Calculated properties

| compound | space group | system | method | remark | substitution energy [eV] |
|---|---|---|---|---|---|
| Sc2C3N6 | R-3c | Ge substituting for C, 1 in 12 | BEEF-vdW | doubtful: it includes the strain energy of another functional's geometry | 3.0 |
| Pt5S2Se3Te5 | P3m1 | Sb-on-Te substitution (site 4 of 5), on 1 of 15 sublattice sites | r2SCAN+D3(BJ)-ATM | - | -0.1 |
| In8Te3Se4S | P3m1 | P-on-Se substitution (site 3 of 4), on 1 of 12 sublattice sites | DFT (LDA) | doubtful: it includes the strain energy of another functional's geometry | 1.5 |
| Y4AlS3 | Cmmm | P-on-S substitution (site 2 of 2), on 1 of 12 sublattice sites | SevenNet-l3i5 (machine-learned potential) | - | 0.8 |
| hexagonal YSi2 | - | As-on-Si substitution, on 1 of 24 sublattice sites | rMS-RPBEl | doubtful: it includes the strain energy of another functional's geometry | 0.0 |
| InSnSb | P3m1 | Mg-on-In substitution, on 1 of 9 sublattice sites | PET-MAD-S 1.6 (machine-learned potential) | - | -0.1 |
| orthorhombic Cu2GeSe3 | - | Si-on-Se substitution (next to 2 Cu and 2 Ge), on 1 of 15 sublattice sites | PET-OMAD-S (machine-learned potential) | - | 1.0 |
| PdNiGe | P4/nmm | Sn-on-Ge substitution, on 1 of 8 sublattice sites | DFT-HSE06 | - | 0.6 |
| ScSi2 | C2/c | Lu substituting for Sc, 1 in 16 | DFT-HSE06 | - | 0.2 |
| V2Cl3Br3 | P-62m | Cd-on-vanadium substitution, on 1 of 6 sublattice sites | DFT (LDA) | doubtful: it includes the strain energy of another functional's geometry | 1.4 |
| MoSTe | Pnma | Sb-on-S substitution, on 1 of 8 sublattice sites | r2SCAN+rVV10 | - | 2.5 |
| InGaAs2 | Pmm2 | Bi substituting for As (next to 3 Ga and 1 In), 1 in 12 | DFT-PBEsol | - | 0.9 |